Simulation summary

bare copper(111), reaction Ru(tmm)(CO)3 → Ru(tmm)(CO)2* + CO* (Ru(tmm)(CO)3 = tricarbonyl(trimethylenemethane)ruthenium) at a full inhibitor layer of CF3COOH (bound by CF3COOH → C2O2F3* + ½ H2; 6.1 per nm²), less one molecule per cell,, 1.48 nm² periodic slab, gas held at 10 Pa by transition-state theory on optB88-vdW//r²SCAN+rVV10 (remark: not checked against measurements; a surface atom is drawn up, over an unknown barrier; an unconfirmed saddle; the inhibitors move aside, over an unknown barrier; with estimated vibrations) => log10(k/s⁻¹) from the adsorbed state at 250 °C -4.9
the gas-phase dissociative ionization e⁻ + GaBr3(py) → GaBr3⁺ + pyridine + 2 e⁻, py: pyridine by r²SCAN-D4//ωB97X-D3(BJ) (remark: not checked against measurements) => thermochemical reaction threshold ΔE(0 K) 11.62 eV
gas-phase reaction AlEt3 + H2S → AlEt2(SH) + C2H6 by transition-state theory on ωB97M(2)//PBE0-D3(BJ) (remark: not checked against measurements; the barrier from the reactants' complex may be much higher) => log10 of the pseudo-first-order rate coefficient (s⁻¹) at 200 °C under 100 Pa of the co-reactant 0.0, log10 of the pseudo-first-order rate coefficient (s⁻¹) at 300 °C under 100 Pa of the co-reactant 0.4, log10 of the pseudo-first-order rate coefficient (s⁻¹) at 400 °C under 100 Pa of the co-reactant 0.7
gaseous Zr(MeCp)2⁻, quartet, anion of: bis(methylcyclopentadienyl)zirconium by ωB97X-D3(BJ) => net Hirshfeld charge on the Zr atom -0.02 e, Hirshfeld charge on each methylcyclopentadienyl ligand -0.49 e, Hirshfeld atomic spin population of zirconium 2.05, Hirshfeld spin population on each methylcyclopentadienyl ligand 0.48
H atom adsorbed on the Al-terminated Al₃Ti(110) surface by optB88-vdW//rev-vdW-DF2 (remark: the same calculation in rev-vdW-DF2 missed its lab check) => formation energy w.r.t. H₂ gas -0.14 eV
gaseous Rh(NH2)⁺, quartet, cation of: amidorhodium by ωB97X-D3(BJ) => net Hirshfeld charge on the Rh atom 0.81 e, net Hirshfeld charge on the amido (NH2) group 0.19 e, Hirshfeld atomic spin population of rhodium 2.23, Hirshfeld spin density on the amido ligand 0.77
Al₃Zr (space group I4/mmm, no. 139), Ni dopant on an Al site, Al site (4c) in the ZrAl3-type structure by RPBE + defect scattering theory (remark: not checked against measurements; may not be converged with the cell's size) => average residual resistivity per at.% over crystal directions, dilute limit 13.4 μΩ cm per at.%
HfZrO₄ (space group Pc, no. 7), O self-interstitial paired with the O self-interstitial, polar orthorhombic phase, Hf and Zr in alternate (001) planes, charge 0, on the O site with 2 Zr at 2.04 to 2.16 Å and 1 Hf at 2.13 Å, atom: Hf with 8 O at 2.04 to 2.66 Å, 2.7 Å from the defect by HSE06 ΔSCF on r²SCAN geometries (remark: such values missed their lab check, which had only other elements; the frozen core may make Hf's shifts 10 to 20% too large) => Hf 4f core-level shift relative to the perfect crystal 0.04 eV
gaseous Cu(NH2), name: amidocopper by ωB97M-V//ωB97X-D3(BJ) (remark: not checked against measurements) => ionisation energy (vertical) 8.38 eV, ionization energy (adiabatic) 7.88 eV, vertical electron affinity (VEA) 0.58 eV, EA_ad 0.62 eV, vertical detachment energy of the anion 0.66 eV
diamond cubic Si (space group Fd3̄m, no. 227), substitutional Ta atom by r²SCAN with HSE06 band edges (remark: spin-orbit coupling matters here, and is left out; less sure for a partly filled d or f shell) => (+/0) charge transition level above the VBM 0.35 eV, (+/0) charge transition level below the CBM 0.79 eV, (0/-) charge transition level above the VBM 0.85 eV, (0/-) charge transition level below the CBM 0.29 eV; vs observed: Si (Fd-3m): defect level above the valence band 0.58 eV (for Ta, donor), defect level below the conduction band 0.58 eV (for Ta, donor), defect level below the conduction band 0.22 eV (for Ta, acceptor)
CH₂CCHCC–ScSi(010) adsorption system (scandium/silicon surface termination, Miller indices in the c < a < b setting) by r²SCAN+rVV10//rev-vdW-DF2 (remark: the same calculation in rev-vdW-DF2 missed its lab check) => formation energy (reference species: CH₄(g), H₂(g)) 7.43 eV
hydroxylated m-HfO₂(1̄11) (2.3 terminal OH and 2.3 μ-OH per nm²), loss peak (mostly the O-H stretch of hydrogen-bonded OH bonded to two Hf) in the infrared difference spectrum (after less before, reacting groups only, field normal to the surface, 20 cm-1 line width) of the step O-H* + HfI4 → O-HfI3* + HI, 1.3 nm² surface cell by r²SCAN+rVV10 (remark: such values missed their lab check in r2SCAN+rVV10; the product may have lower forms) => harmonic frequency 3109 cm⁻¹
SiO₂(101) (α-cristobalite, single SiOH: 4.9 nm⁻²), Ta atom (in C2H5Cl3Ta; bonded to C and 3 Cl, and to 2 O of the surface) of the adsorbed product of the step O-TaCl4* + BEt3 → O-TaEtCl3* + BEt2Cl (earlier: TaCl5 binds at O-H and loses Cl as HCl), coverage = 0.61/nm2 by r²SCAN ΔSCF on r²SCAN+rVV10 geometries (remark: its lab check passed, but had no case like this; its calibration, in a metal, may not carry over; the product may have lower forms; less sure for a transition metal in a compound) => Ta 4f7/2 XPS binding energy referred to the vacuum level of the surface before adsorption and calibrated to a single measured peak 32.69 eV
amorphous InGaZnO₄, Zn atom (neighbours O at 1.93, 1.94, 2.04 and 2.08 Å; nearest metal Zn at 2.90 Å; 2.61 Å from the defect) at interstitial H (charge +1; as a hydroxyl; nearest metals Zn at 2.3 Å, Ga at 2.5 Å, Zn at 2.6 Å, Ga at 2.7 Å and Zn at 3.4 Å) by DFT-r2SCAN (remark: such values missed their lab check; a learned potential made the glass) => ⁶⁷Zn NMR quadrupolar coupling parameter C_Q -31.2 MHz, EFG tensor asymmetry 0.22
NaTl (space group Fd3̄m, no. 227), r2SCAN-relaxed structure by HSE06 + Boltzmann transport with a constant relaxation time (remark: the same calculation in r2SCAN missed its lab check on Hall coefficients for a constant mean free path; the lattice has imaginary phonons at 295 K in one or more functionals) => ordinary Hall coefficient for ωcτ ≪ 1 at 295 K (RH < 0 for electrons) -2.77 ×10⁻¹⁰ m³/C
Σ33 (441)[1-10] symmetric tilt grain boundary in bcc W by LAK + Landauer transport (remark: the same calculation in r2SCAN missed its lab check) => specific resistance (resistance × area) 1.77 fΩ m², mean electron reflectivity 55.6 %, specific Landauer conductance (per unit area) 0.3146 ×10¹⁵ S/m²
the reaction Ru(Me-amd)(CO)2* → Ru(CO)2* + Me-amd* on Ru(10-15), Me-amd: N,N'-dimethylacetamidinate by optB88-vdW//rev-vdW-DF2 (remark: this method puts whole depositions too far uphill) => ΔE_rxn (species adsorbed separately) -0.19 eV
substitutional Re–S vacancy complex, with Re at the Mo site, in freestanding monolayer 2H-MoS₂ by rev-vdW-DF2 (remark: a lower bound, as the guest's own compounds aren't counted; not checked against measurements) => defect formation energy in the neutral charge state, Mo-rich limit, hcp Re reference 2.60 eV, defect formation energy in the neutral charge state, S-rich limit, hcp Re reference 1.26 eV
gas-phase silylation MoO2(acac)2 + SiH4 → MoO2(SiH3)(acac) + Hacac, Hacac: acetylacetone (enol), acac: acetylacetonate by ωB97X-D3(BJ) (remark: a species has a lower, rearranged form) => entropy of reaction at 298 K and 1 bar 61.6 J/(mol K), zero-point vibrational energy contribution to the heat of reaction 9.1 kJ/mol
one Mo atom on free-standing monolayer 1H-MoTe2 with O in place of one Te of the upper face, where it lands from above, in a periodic sheet of 63 atoms by HSE06+rVV10 on r²SCAN+rVV10 geometries => highest occupied molecular orbital (HOMO) energy with respect to the vacuum on the atom's side of the sheet -4.60 eV, LUMO energy referenced to vacuum at the atom-bearing face -3.68 eV
dipolar dissociation (DD) channel e⁻ + TeOBr → Br⁻ + [TeO]⁺ + e⁻ (gas phase) by B2GP-PLYP-D3(BJ)//ωB97X-D3(BJ) (remark: not checked against measurements) => thermochemical reaction threshold ΔE(0 K) 7.84 eV
added fluorine atom in amorphous TiSi, in one simulation cell, at the energetically most favorable site, 1.98, 2.12, 2.20 and 2.26 Å from neighboring Ti atoms by DFT-r2SCAN (remark: a most stable site has a host atom moved to another place, and a lower one may have been missed; a learned potential made the glass) => lowest of the three local vibrational mode (LVM) frequencies of F in the frozen host 238 cm⁻¹, intermediate of the three vibrational eigenfrequencies of the F atom in a static host 309 cm⁻¹, frequency of the highest of three localized F vibrations with the host held fixed 473 cm⁻¹
amorphous In-Ga oxide (In:Ga = 1:1), Ga atom (bonded to 4 O; 3.04 Å from the defect) at interstitial H (charge +1; as a hydroxyl; nearest metals In at 2.6 Å, Ga at 2.8 Å, In at 2.8 Å, Ga at 3.0 Å and Ga at 3.0 Å) by LAK on r²SCAN geometries (remark: such values missed their lab check; a learned potential made the glass) => C_Q(⁷¹Ga) 18.4 MHz
InSb (space group F4̄3m, no. 216), slip by 1/2[110] on the (001) plane, glide plane in the 1.64 Å interlayer gap by DFT-r2SCAN (remark: not checked against measurements) => unstable stacking fault energy γ_usf with relaxation only normal to the slip plane 1240 mJ/m², fractional slip displacement at the energy maximum, relaxed only along the plane normal 0.5, peak restoring shear stress from the GSFE curve, normal-only relaxation 9.73 GPa